First-principles data

We ran r²SCAN on As1 Si1 V1 in P4/nmm and found that its maximum phonon energy is 67 meV.
When Ti3GeN in Cmcm is calculated with r²SCAN, the maximum phonon energy is 74 meV.
When Cu1 Ga4 Pd1 Sc2 in Amm2 is calculated with r²SCAN, the maximum phonon energy is 33 meV.
When Cu1 Hf1 Ni1 Si2 in I-4m2 is calculated with PBEsol + spin-orbit coupling, the maximum phonon energy is 66 meV.
We ran r²SCAN on MgPd5P in P4/mmm and found that its maximum phonon energy is 42 meV.
We ran r²SCAN on CuBe2 in Fd-3m and found that its maximum phonon energy is 110 meV.
When Ba1 Rh2 Sn2 in I4/mmm is calculated with PBEsol + spin-orbit coupling, the maximum phonon energy is 28 meV.
When Mo1 V1 W2 in F-43m is calculated with PBEsol + spin-orbit coupling, the maximum phonon energy is 36 meV.
We ran r²SCAN on As1 S4 Sc5 in Immm and found that its maximum phonon energy is 39 meV.
When Ga2 Ta3 in P4/mbm is calculated with r²SCAN, the maximum phonon energy is 39 meV.
We ran PBEsol + spin-orbit coupling on Pt2 Yb1 in Fd-3m and found that its maximum phonon energy is 30 meV.
When ZrTe4 in P4/mcc is calculated with r²SCAN, the maximum phonon energy is 27 meV.